r2SCAN meta-GGA run on Hf2AlN MAX phase finished: nearest neighbours (Hf–N) = 2.24 Å, nearest neighbours (Hf–Al) = 2.93 Å
r2SCAN meta-GGA run on Si2(CN2)N2 (Aea2) finished: strongest infrared line = 2333 cm-1, strongest infrared line's intensity = 5114 km/mol, total infrared intensity = 12586 km/mol, highest polar longitudinal frequency = 2478 cm-1
HSE06 with spin–orbit coupling run on LaTeCl (P4/nmm), electrons finished: highest power factor over relaxation time (300 K) = 2.9 ×10¹⁰ W/(m K² s), highest power factor over relaxation time (600 K) = 7.9 ×10¹⁰ W/(m K² s), highest power factor over relaxation time (900 K) = 14 ×10¹⁰ W/(m K² s)
r2SCAN meta-GGA run on InP3O9 (Cc) finished: largest longitudinal e = 0.29 C/m², largest longitudinal d = 5.3 pC/N, largest shear d = 6.7 pC/N, size of hydrostatic d = 3.6 pC/N, largest longitudinal g = 109 mV m/N, largest thickness coupling k2 = 2.7 %
HSE06 hybrid DFT run on CaIn2ZrO6 (R3) finished: electronic permittivity = 3.91, refractive index = 1.98, birefringence = 0.056, reflectance below the gap = 0.108, electronic polarisability = 15.5 Å³ per formula unit
r2SCAN meta-GGA run on huntite CaMg3(CO3)4 finished: rms displacement at 298 K (O, c) = 0.118 Å, rms displacement at 298 K (O, perpendicular to c) = 0.094 Å
r2SCAN and HSE06 run on scheelite-type GdVO4 finished: electronic permittivity = 4.40, ionic permittivity = 11.4, refractive index = 2.10, birefringence = 0.081, reflectance below the gap = 0.126, electronic polarisability = 9.27 Å³ per formula unit
r2SCAN meta-GGA run on LiO2 (Immm) finished: superconducting temperature at other mu star (0.10) = 5.4 K, superconducting temperature at other mu star (0.16) = 2.4 K
HSE06 with spin–orbit coupling run on orthorhombic NaClO4, holes (remark: The holes are so heavy that they may hop rather than move in bands, which the calculation assumes) finished: Seebeck coefficient at 600 K (doping 1e+18 per cm³) = 867 μV/K, Seebeck coefficient at 600 K (doping 1e+19 per cm³) = 669 μV/K, Seebeck coefficient at 600 K (doping 1e+20 per cm³) = 470 μV/K, Seebeck coefficient at 600 K (doping 1e+21 per cm³) = 273 μV/K
r2SCAN meta-GGA run on Ho2O2Se (P-3m1), at 600 K finished: frequency below which heat is carried (50%) = 82 cm-1, frequency below which heat is carried (90%) = 142 cm-1
r2SCAN meta-GGA run on Ta6S (P-1) finished: mean on site force constant (Ta) = 212 N/m, mean on site force constant (S) = 217 N/m
r2SCAN meta-GGA run on RbNa3Li12Si4O16 (I4/m) finished: vibrational free energy (50 K) = 80 meV/atom, vibrational free energy (100 K) = 79 meV/atom, vibrational free energy (200 K) = 73 meV/atom, vibrational free energy (298 K) = 59 meV/atom, vibrational free energy (600 K) = -14 meV/atom, vibrational free energy (1000 K) = -165 meV/atom
r2SCAN+rVV10 run on Ba3LaYS6 (R-3c), at 600 K finished: lattice thermal conductivity = 0.95 W/(m K), isotopically pure lattice thermal conductivity = 0.95 W/(m K), lattice thermal conductivity in 100 nm grains = 0.81 W/(m K), lattice thermal diffusivity = 0.66 mm²/s, isochoric heat capacity = 1.44 MJ/(m³ K), heat capacity weighted anharmonic linewidth percent of frequency = 5.0
r2SCAN meta-GGA run on TaFeGe (Pnma) finished: rms displacement at 298 K (Ge, a) = 0.065 Å, rms displacement at 298 K (Ge, b) = 0.064 Å, rms displacement at 298 K (Ge, c) = 0.070 Å
r2SCAN meta-GGA run on Ag3HfF7 (Cm) finished: strongest infrared line = 424 cm-1, strongest infrared line's intensity = 408 km/mol, total infrared intensity = 2468 km/mol, highest polar longitudinal frequency = 559 cm-1
r2SCAN meta-GGA run on Zr2SbP (P63/mmc) finished: nearest neighbours (Zr–P) = 2.61 Å, nearest neighbours (Zr–Sb) = 2.96 Å